Calculated properties

Crystal	Symmetry	Case	Functional	Result
Sc2WC2	P-3m1	-	r²SCAN	ΔHf -0.51 eV per atom
NiSi₂Sm₃	No. 62	-	r²SCAN	mean imaginary relative permittivity ε″ due to interband transitions in the 800–2500 nm range 26.3; mean absorption cross section per unit volume of a small sphere in water at wavelengths from 700 to 1350 nm 5.1 μm² per μm³; mean absorption cross section per unit volume of a small sphere in water at wavelengths from 400 to 700 nm 17.1 μm² per μm³
BaCu₂Sn₂	No. 12	-	vdW-DF-cx	magnetic moment 0.00 Bohr magnetons per atom
(013) BaBiPt₂Sn surface	No. 11	-	r²SCAN	γ_surf 0.69 J m-2
GaInO₄Zn	No. 160	-	r²SCAN	αV/3 at 300 K (r2SCAN, full QHA) 6.0 10⁻⁶/K; fraction of the positive contribution to thermal expansion canceled by modes with negative Grüneisen parameters at 300 K (r2SCAN) 4 %
Cd₃STe₂	No. 36	temperature: 300	Boltzmann equation in r²SCAN+rVV10	mean κ_lat at T = 300 K obtained by solving the phonon Boltzmann equation with r2SCAN force constants 2.97 W/(m K); smallest principal value of the lattice thermal conductivity tensor at 300 K from the Boltzmann transport equation with r²SCAN 2.85 W/(m K); max/min LTC anisotropy at 300 K (DFT-r2SCAN + BTE) 1.11; r2SCAN BTE mode-averaged phonon linewidth normalized by frequency at 300 K 2.41 %; r2SCAN BTE coherent share of κ_lat at 300 K 3.15 %
Al₆La₂Zn₃	No. 189	-	r²SCAN	mean imaginary relative permittivity ε″ due to interband transitions in the 800–2500 nm range 24.0; mean absorption cross section per unit volume of a small sphere in water at wavelengths from 700 to 1350 nm 2.82 μm² per μm³; mean absorption cross section per unit volume of a small sphere in water at wavelengths from 400 to 700 nm 9.4 μm² per μm³
La4AgTe3	P2/c	-	r²SCAN	ρ 6.45 g/cm^3; signed distance to the hull of all other phases (positive above) 35 meV atom⁻¹; cohesive energy per atom 4.58 eV per atom; density of states at the Fermi energy 0.84 per eV per atom